DFT results

rVV10 predicts that the orthorhombic WTiB$_2$(110) surface in #38 (6.6 Å thick layer) has an electron work function of 4.55 eV.
r2SCAN predicts that the $\mathrm{Si_{Ga}}$ defect in orthorhombic Sn$_4$GaMg$_3$ in #47 (1 out of 4) has a density of states within about 0.4 eV of the Fermi energy of 0.408 states/eV per atom.